V_O defect in the vicinity of the interface between a-Al2O3 and the (11-20) surface of ZnO, interface 2, depth 0.8 Å into a-Al2O3, CN(Al) = 2, CN(Zn) = 1 / HSE (remark: one site in one model; one charge is only metastable; includes a wider rearrangement of the stack; not converged with the cell's size; a lower structure may be missing; this method missed its lab check) / transition level above valence band of ZnO (+2/+1): 3.70 eV / transition level below conduction band of ZnO (+2/+1): -1.18 eV / transition level above valence band of amorphous Al2O3 (+2/+1): 4.26 eV / transition level below conduction band of amorphous Al2O3 (+2/+1): 1.18 eV / transition level above valence band of ZnO (+2/0): 2.99 eV / transition level below conduction band of ZnO (+2/0): -0.47 eV